- AuZr (001) (space group P4/nmm, No. 129), 12.6-Å-thick slab: DFT-r2SCAN surface energy 2.2 J/m²
- ordered Hg0.25Zn0.75S (11-20) (space group P3m1, No. 156), 9.6-Å-thick slab: HISS (remark: doubtful: it includes the strain energy of another functional's geometry) surface energy 0.4 J/m²
- AgCaGeNi (100) (space group P4/nmm, No. 129), 3.9-Å-thick slab: DFT-PBEsol surface energy 1.1 J/m²
- Ni3N (space group P6322), (11-20) surface, 4.5 Å film: DFT-HSE06 (remark: doubtful: it includes the strain energy of another functional's geometry) surface energy 1.9 J/m²
- Ni4Sn2Sr (101) (space group I4/mcm, No. 140), 10.9-Å-thick slab: DFT-HSE06 (remark: doubtful: it includes the strain energy of another functional's geometry) surface energy 1.2 J/m²
- SrHOCl (space group P63mc), (11-20) surface, 8.2 Å film: HISS (remark: doubtful: it includes the strain energy of another functional's geometry) surface energy 0.5 J/m²
- CoGaTi2 (110) (space group P4/mmm, No. 123), 3.9-Å-thick slab: DFT-HSE06 (remark: doubtful: it includes the strain energy of another functional's geometry) surface energy 1.8 J/m²
- 4H-Ag (10-11), 6.6-Å-thick slab: DFT-HSE06 (remark: doubtful: it includes the strain energy of another functional's geometry) surface energy 0.8 J/m² [measured: Ag (Fm-3m): mean surface energy 1.13 J/m² (solid-vapor)]